Simulation summary

Compound & Case & Theory & Remark & Overall reaction energy per atom removed [eV] \\
\hline
β-ZrF$_{4}$(100) slab with one ZrF$_{4}$ unit added & reaction Zr* + 4 F* + 3 Hacnac(g) → ZrF(acnac)3(g) + 3 HF(g) (acnac = 4-iminopent-2-en-2-olate) at the added Zr atom (originally bonded to 6 F), surface area of 1.54 nm² per cell & ωB97M-V//r2SCAN+rVV10 & r2SCAN+rVV10 missed its lab check on which materials etch & 2.29 \\
GaF3(01-12) with one added GaF3 unit & reaction Ga* + 3 F* + 3 C2H6(g) → Ga(C2H5)3(g) + 3 HF(g) at the added Ga atom (originally bonded to 6 F), 2.01 nm² cell & RPBE//r2SCAN+rVV10 & r2SCAN+rVV10 missed its lab check on which materials etch & 4.11 \\
clean CoO(100) & reaction Co* + 2 HCl(g) + 2 pyridine(g) → Co vacancy holding 2 H + CoCl2(py)2(g) (py = pyridine) at a top Co atom (originally bonded to 5 O), surface area of 1.42 nm² per cell & rev-vdW-DF2//r2SCAN+rVV10 & not checked against measurements; a structure isn't fully relaxed; its electronic state is in doubt & -3.00 \\
β-ZrF$_{4}$(100) slab with one ZrF$_{4}$ unit added & reaction Zr* + 4 F* + 4 HI(g) → ZrI4(g) + 4 HF(g) at the added Zr atom (originally bonded to 6 F), surface area of 1.54 nm² per cell & ωB97M-V//r2SCAN+rVV10 & r2SCAN+rVV10 missed its lab check on which materials etch & 3.43 \\